Computed values

formula; case; theory; remark; ionisation energy of occupied level 9, counted from the highest, degenerate levels grouped [eV]; ionisation energy of occupied level 10, counted from the highest, degenerate levels grouped [eV]; ionisation energy of occupied level 11, counted from the highest, degenerate levels grouped [eV]; ionisation energy of occupied level 12, counted from the highest, degenerate levels grouped [eV]; ionisation energy of occupied level 13, counted from the highest, degenerate levels grouped [eV]
gaseous SeOF4; name: tetrafluorooxoselenium; G0W0@ωB97X-D3(BJ)//ωB97X-D3(BJ); not checked against measurements; 20.8; 25.1; 32.9; 38.3; 39.5